Ca₂TiO₄ in I4/mmm by r²SCAN => formation energy of the most stable exchange antisite pair 2.56 eV
CaLu2Co9 in R-3m by r²SCAN => formation energy of the most stable exchange antisite pair 0.18 eV
Fe8Ga in I4/mmm by r²SCAN => formation energy of the most stable exchange antisite pair -0.30 eV
CaAuAl in Pnma by r²SCAN => formation energy of the most stable exchange antisite pair 0.99 eV
ErIrIn in P-62m by r²SCAN => formation energy of the most stable exchange antisite pair 1.31 eV
Bi₂Sn₂Te₅ in P3̄m1 by r2SCAN+rVV10 => formation energy of the most stable exchange antisite pair 0.17 eV
ScMn2Pt9 in P4/mmm by r²SCAN => formation energy of the most stable exchange antisite pair 0.10 eV
zinc-blende indium(III) arsenide, elements: metals by r2SCAN+rVV10 => formation energy of the most stable exchange antisite pair 2.60 eV